Within PBEsol+D3(BJ), tetradymite Bi2Te2S (+6.75% shear strain between [1-100] and [0001]) is found to have a ΔE vs. the undeformed cell of 13.79 meV per atom and a tangential stress of 1.734 GPa.
Within MACE-MPA-0 (machine-learned potential), Zn3CoMg2 (R-3m, no. 166) (+3.6% shear strain between [11-20] and [1-100]) is found to have a ΔE vs. the undeformed cell of 2.529 meV per atom and a tangential stress of 1.456 GPa.
FeCr3 (Cmcm, no. 63) (-2.4% biaxial strain in the (001) plane) was studied in PET-OMat-S (machine-learned potential), where its ΔE vs. the undeformed cell equals 15.53 meV per atom and its mean in-plane stress σ∥ (positive = tensile) equals -9.496 GPa.
IrGa4Al (I4/mcm) (-1.2% biaxial strain in the (001) plane) was studied in r²SCAN, where its ΔE vs. the undeformed cell equals 2.546 meV per atom and its mean in-plane stress σ∥ (positive = tensile) equals -2.021 GPa.
AuYOS (Cmme, no. 67) (+1% biaxial strain in the (001) plane) was studied in PET-OMat-S+D3(BJ) (machine-learned potential), where its ΔE vs. the undeformed cell equals 1.840 meV per atom and its mean in-plane stress σ∥ (positive = tensile) equals 1.708 GPa.
Within GGA-PBEsol, β-MgMoO4 (C2/m) (+4.5% uniaxial strain along [100], other dimensions held) is found to have a ΔE vs. the undeformed cell of 11.03 meV per atom and a tension-positive uniaxial stress of 6.032 GPa.
hexagonal La2O3 (P-3m1) (+2.4% shear strain between [0001] and [1-100]) was studied in r²SCAN, where its ΔE vs. the undeformed cell equals 1.920 meV per atom and its tangential stress equals 1.561 GPa.
Within PET-OMat-S (machine-learned potential), Ag2CaBaAs2 (P-3m1, no. 164) (+0.75% uniaxial strain along [11-20]) is found to have a ΔE vs. the undeformed cell of 0.377 meV per atom and a tension-positive uniaxial stress of 0.634 GPa.
Pt3CuAu2La2 (Cm, no. 8) (+2.4% biaxial strain in the (001) plane, other dimensions held) was studied in GGA-PBEsol, where its ΔE vs. the undeformed cell equals 17.18 meV per atom and its mean in-plane stress σ∥ (positive = tensile) equals 5.639 GPa.
Within r²SCAN, WHfO5 (C2/m, no. 12) (-0.5% uniaxial strain along [001]) is found to have a ΔE vs. the undeformed cell of 0.167 meV per atom and a tension-positive uniaxial stress of -0.741 GPa.
Within HSE, BiTiBaNaO6 (F-43m, no. 216) (-0.5% biaxial strain in the (001) plane) is found to have a ΔE vs. the undeformed cell of 0.861 meV per atom and a mean in-plane stress σ∥ (positive = tensile) of -1.775 GPa.
Ni2Pt3Fe2 (Cm, no. 8) (-2% biaxial strain in the (010) plane) was studied in PET-OMat-S (machine-learned potential), where its ΔE vs. the undeformed cell equals 13.07 meV per atom and its mean in-plane stress σ∥ (positive = tensile) equals -5.854 GPa.
Within PET-OMat-S (machine-learned potential), Ni5Co (P4/mmm, no. 123) (+1% biaxial strain in the (001) plane) is found to have a ΔE vs. the undeformed cell of 1.661 meV per atom and a mean in-plane stress σ∥ (positive = tensile) of 2.399 GPa.
BC2V6 (R-3, no. 148) (+1% biaxial strain in the (0001) plane) was studied in SevenNet-0 (machine-learned potential), where its ΔE vs. the undeformed cell equals 1.496 meV per atom and its mean in-plane stress σ∥ (positive = tensile) equals 2.151 GPa.
Si5Ge3Sn2 (Cm) (+0.75% uniaxial strain along [001]) was studied in r²SCAN, where its ΔE vs. the undeformed cell equals 0.556 meV per atom and its tension-positive uniaxial stress equals 1.117 GPa.
Within SevenNet-l3i5 (machine-learned potential), TiW2AlC2 (P63/mmc) (+1.5% biaxial strain in the (0001) plane) is found to have a ΔE vs. the undeformed cell of 5.186 meV per atom and a mean in-plane stress σ∥ (positive = tensile) of 4.429 GPa.
Within MACE-MPA-0 (machine-learned potential), SnAl4GeTe2 (I-4, no. 82) (-2.4% uniaxial strain along [110]) is found to have a ΔE vs. the undeformed cell of 3.080 meV per atom and a tension-positive uniaxial stress of -1.430 GPa.
Within PET-OMAD-S (machine-learned potential), orthorhombic NiGe (Pnma) (+1.2% shear strain between [100] and [001]) is found to have a ΔE vs. the undeformed cell of 0.584 meV per atom and a tangential stress of 1.165 GPa.
InGa2PAs2 (P3m1, no. 156) (+1.5% biaxial strain in the (0001) plane) was studied in r²SCAN, where its ΔE vs. the undeformed cell equals 4.872 meV per atom and its mean in-plane stress σ∥ (positive = tensile) equals 2.209 GPa.
Within PET-OMat-S (machine-learned potential), Al5Mn3 (Cmmm, no. 65) (+1.5% biaxial strain in the (001) plane) is found to have a ΔE vs. the undeformed cell of 3.428 meV per atom and a mean in-plane stress σ∥ (positive = tensile) of 2.567 GPa.
SiBi4Te7 (P-3m1, no. 164) (+0.75% biaxial strain in the (0001) plane) was studied in rev-vdW-DF2, where its ΔE vs. the undeformed cell equals 0.727 meV per atom and its mean in-plane stress σ∥ (positive = tensile) equals 0.471 GPa.
Sn3Np (P4/mmm, no. 123) (+1% biaxial strain in the (100) plane) was studied in MACE-MPA-0 (machine-learned potential), where its ΔE vs. the undeformed cell equals 1.524 meV per atom and its mean in-plane stress σ∥ (positive = tensile) equals 0.952 GPa.
Within GGA-PBEsol, Al2SrO4 (P2_1, no. 4) (-1.5% biaxial strain in the (100) plane) is found to have a ΔE vs. the undeformed cell of 2.564 meV per atom and a mean in-plane stress σ∥ (positive = tensile) of -1.832 GPa.
Within PET-OMAD-S (machine-learned potential), Pb4MgSSe4 (I4/m, no. 87) (+0.5% biaxial strain in the (001) plane) is found to have a ΔE vs. the undeformed cell of 0.554 meV per atom and a mean in-plane stress σ∥ (positive = tensile) of 0.660 GPa.